Calculated properties

amorphous SiO<sub>2</sub> surface bearing 4.1 OH groups per nm², reaction Ru(acac)2(CO)2 → Ru(acac)2(CO)* + CO (Ru(acac)2(CO)2 = bis(acetylacetonato)dicarbonylruthenium) at a full inhibitor layer of (dimethylamino)trimethylsilane (bound by SiMe3(NMe2) + H* → SiC3H9* + C2H7N; 2.8 per nm²), less one molecule per cell,, 1.45 nm² supercell by ωB97M-V//r2SCAN+rVV10 (remark: not checked against measurements; an unconfirmed saddle; one patch of a glass that a learned potential made; the slab has a lower form) -> transition-state energy relative to the separated reactants 0.82 eV, inhibitor-induced shift in transition-state energy (inhibited minus uninhibited surface, each at its best site) 0.46 eV
bare Cu(111), reaction [C5H7O2]* + Ru(dmbd)(CO)3 → [C5H7O2]Ru(dmbd)(CO)2* + CO (Ru(dmbd)(CO)3 = tricarbonyl(2,3-dimethylbutadiene)ruthenium) at a full inhibitor layer of acetylacetone (enol) (bound by Hacac → C5H7O2* + ½ H2; 2.7 per nm²), 1.48 nm² cell by r2SCAN+rVV10 (remark: not checked against measurements) -> transition-state energy relative to the separated reactants 1.46 eV, E<sub>TS</sub> − E<sub>IS</sub>, with the adsorbed state as initial state (IS) 2.07 eV, energy change of reaction from isolated reactants to adsorbed products 1.29 eV, energy of the separated products relative to the separated reactants 1.48 eV
amorphous HfO<sub>2</sub> surface bearing 6.7 OH groups per nm², reaction O-H* + Ru(EtCp)2 → O-Ru(EtCp)* + EtCpH (Ru(EtCp)2 = bis(ethylcyclopentadienyl)ruthenium), 1.19 nm² supercell by r2SCAN+rVV10 (remark: this method missed its lab check on barriers; one patch of a glass that a learned potential made) -> transition-state energy relative to the separated reactants 0.67 eV
pristine TiN(100), reaction [C4H10O3P]* + Ru(PhEt)(Et-chd) → [C4H10O3P]Ru(PhEt)* + Et-chd (Ru(PhEt)(Et-chd) = (1-ethyl-1,4-cyclohexadiene)(ethylbenzene)ruthenium) at a full inhibitor layer of butylphosphonic acid (bound by BuPO3H2 → PC4H10O3* + ½ H2; 5.6 per nm²), less one molecule per cell,, 1.78 nm² supercell by r2SCAN+rVV10 (remark: not checked against measurements; from a constrained structure, not a true saddle) -> transition-state energy relative to the separated reactants 5.23 eV
amorphous Al<sub>2</sub>O<sub>3</sub> surface bearing 7.2 OH groups per nm², reaction [C2H3O2]* + Mo(CO)6 → [C2H3O2]Mo(CO)5* + CO at a full inhibitor layer of acetic acid (bound by AcOH + OH* → C2H3O2* + H2O; 5.4 per nm²), 1.11 nm² supercell by rev-vdW-DF2//r2SCAN+rVV10 (remark: not checked against measurements; one patch of a glass that a learned potential made; the reference layer relaxed to a lower form; the slab has a lower form) -> transition-state energy relative to the separated reactants 0.92 eV, E<sub>TS</sub> − E<sub>IS</sub>, with the adsorbed state as initial state (IS) 1.32 eV, energy change of reaction from isolated reactants to adsorbed products 0.31 eV, energy of the separated products relative to the separated reactants 0.45 eV
bare (110) face of molybdenum, reaction Hf(NMe2)4 → C8H23HfN4* + H* (by C-H scission; Hf(NMe2)4 = tetrakis(dimethylamido)hafnium) at a full inhibitor layer of ethanol (bound by EtOH → C2H5O* + ½ H2; 5.9 per nm²), 1.54 nm² supercell by rev-vdW-DF2//r2SCAN+rVV10 (remark: not checked against measurements; an unconfirmed saddle) -> transition-state energy relative to the separated reactants 1.27 eV, E<sub>TS</sub> − E<sub>IS</sub>, with the adsorbed state as initial state (IS) 1.83 eV, inhibitor-induced shift in transition-state energy (inhibited minus uninhibited surface, each at its best site) 4.09 eV
a-Si<sub>3</sub>N<sub>4</sub> with 4.3 NH<sub>2</sub>/nm² and 4.3 NH/nm², reaction RuCpEt(CO)2 → RuC9H10O2* (in which the surface's Si-N bond parts; RuCpEt(CO)2 = dicarbonyl(cyclopentadienyl)(ethyl)ruthenium) at a full inhibitor layer of acetic acid (bound by AcOH + NH2* → C2H3O2* + NH3; 4.3 per nm²), 1.16 nm² supercell by ωB97M-V//r2SCAN+rVV10 (remark: not checked against measurements; its edge-sharing tetrahedra may be unusually reactive; one patch of a glass that a learned potential made; the slab has a lower form) -> transition-state energy relative to the separated reactants 0.89 eV, E<sub>TS</sub> − E<sub>IS</sub>, with the adsorbed state as initial state (IS) 1.83 eV, inhibitor-induced shift in transition-state energy (inhibited minus uninhibited surface, each at its best site) 0.45 eV, energy change of reaction from isolated reactants to adsorbed products -0.42 eV
non-crystalline SiC hydrogenated to 42 at.% H (cell formula Si<sub>40</sub>C<sub>44</sub>H<sub>60</sub>), reaction Si-C + NH3 → Si-NH2 + H-C of one molecule with one Si-C bond, at a representative 1.88 Å Si–C bond, with the attacked Si coordinated by 4 C, and the leaving C by 2 H and 2 Si at 107°, 108° and 111° to that bond by rev-vdW-DF2 on r2SCAN+rVV10 geometries (remark: barely checked against measurements; the glass is a bond-switching model; probably about 0.2 eV too low, to judge by coupled cluster on molecules) -> energy of the activated complex relative to the free gas and the bare glass 3.42 eV, transition-state energy above the molecule's lowest state beside the bond 3.73 eV
p(2×2) asymmetric-dimer structure of clean Si<sub>0.5</sub>Ge<sub>0.5</sub>(100), reaction SiH2Cl2 → SiH2Cl* + Cl*, 1.22 nm² supercell by rev-vdW-DF2//r2SCAN+rVV10 (remark: r2SCAN+rVV10 missed its lab check on barriers; a lower path may exist; one random arrangement of the alloy) -> transition-state energy relative to the separated reactants -0.22 eV
bare (110) face of tungsten, reaction [C6H17NSi2]H* + Hf(NMe2)4 → [C6H17NSi2]Hf(NMe2)3* + HNMe2 (Hf(NMe2)4 = tetrakis(dimethylamido)hafnium) at a full inhibitor layer of hexamethyldisilazane (bound by SiMe3(NHSiMe3) → Si2C6H18N* + ½ H2; 2.0 per nm²), 1.48 nm² supercell by optB88-vdW//r2SCAN+rVV10 (remark: not checked against measurements) -> transition-state energy relative to the separated reactants -0.03 eV, E<sub>TS</sub> − E<sub>IS</sub>, with the adsorbed state as initial state (IS) 0.76 eV, energy change of reaction from isolated reactants to adsorbed products -0.91 eV, energy of the separated products relative to the separated reactants -0.72 eV
bare NiSi(010) slab cut from the Pnma cell with b as its shortest edge, reaction Ru(tmm)(CO)3 → Ru(tmm)(CO)2* + CO* (with further changes of bonds; Ru(tmm)(CO)3 = tricarbonyl(trimethylenemethane)ruthenium), 1.13 nm² supercell by RPBE//r2SCAN+rVV10 (remark: r2SCAN+rVV10 missed its lab check on barriers; the slab has a lower form) -> transition-state energy relative to the separated reactants 0.89 eV
hydroxylated m-ZrO<sub>2</sub>(-111) with 4.5 bridging OH/nm², reaction O-H* + HfCl4 → O-HfCl3* + HCl at a full inhibitor layer of aniline (bound by aniline + OH* → C6H6N* + H2O; 2.3 per nm²), 1.33 nm² supercell by rev-vdW-DF2//r2SCAN+rVV10 (remark: not checked against measurements; an unconfirmed saddle) -> transition-state energy relative to the separated reactants -1.38 eV, inhibitor-induced shift in transition-state energy (inhibited minus uninhibited surface, each at its best site) 0.57 eV
organosilicate glass (SiCOH) with two methyl groups to three Si (modelled as Si27C18O45H54), reaction Si-O + HCl → Si-Cl + H-O of one molecule with one Si-O bond, at one 1.62 Å bond picked as typical, with the attacked Si bonded to 4 O, and the leaving O to 2 Si at an angle of 145° to the bond by rev-vdW-DF2 on r2SCAN+rVV10 geometries (remark: barely checked against measurements; the glass is a bond-switching model; probably about 0.2 eV too low, to judge by coupled cluster on molecules) -> energy of the activated complex relative to the free gas and the bare glass 1.21 eV, transition-state energy above the molecule's lowest state beside the bond 1.56 eV
hydrogenated amorphous silicon carbonitride (SiCN:H) with 21% H (modelled as Si46N32C26H28), reaction Si-C + H2O → Si-OH + H-C of one molecule with one Si-C bond, at one 1.91 Å bond picked for a low product, with the attacked Si bonded to 2 N and 2 C, and the leaving C to 1 H and 3 Si at angles of 84°, 114° and 122° to the bond by r2SCAN on r2SCAN+rVV10 geometries (remark: barely checked against measurements; the glass is a bond-switching model; this glass's gap and easiest reactions may be those of defects; probably about 0.2 eV too low, to judge by coupled cluster on molecules) -> energy of the activated complex relative to the free gas and the bare glass 1.15 eV, transition-state energy above the molecule's lowest state beside the bond 1.64 eV
bare (0001) face of ruthenium, reaction Hf(NMe2)4 → Hf(NMe2)3* + NMe2* (Hf(NMe2)4 = tetrakis(dimethylamido)hafnium) at a full inhibitor layer of 1,3-dimethylimidazol-2-ylidene (bound by IMe → C5H7N2* + ½ H2; 3.8 per nm²), less one molecule per cell,, 1.57 nm² supercell by rev-vdW-DF2//r2SCAN+rVV10 (remark: not checked against measurements; from a constrained structure, not a true saddle) -> transition-state energy relative to the separated reactants 4.60 eV, E<sub>TS</sub> − E<sub>IS</sub>, with the adsorbed state as initial state (IS) 5.46 eV, inhibitor-induced shift in transition-state energy (inhibited minus uninhibited surface, each at its best site) 7.16 eV
glassy La<sub>2</sub>Si<sub>2</sub>O<sub>7</sub>, reaction La-O + H2O → La-OH + H-O of one molecule with one La-O bond, one 2.75 Å bond, chosen for its low-lying saddle point, between the attacked La (bonded to 8 O) and the leaving O (bonded to 1 Si and 2 La, at 92° and 98° to the bond) by r2SCAN+rVV10 (remark: barely checked against measurements; a learned potential made the glass; other bonds change too; probably about 0.2 eV too low, to judge by coupled cluster on molecules; the search is unsure in glasses with a metal; the attacked bond doesn't fully break; the product is barely a minimum) -> energy of the activated complex relative to the free gas and the bare glass -0.79 eV, transition-state energy above the molecule's lowest state beside the bond 0.14 eV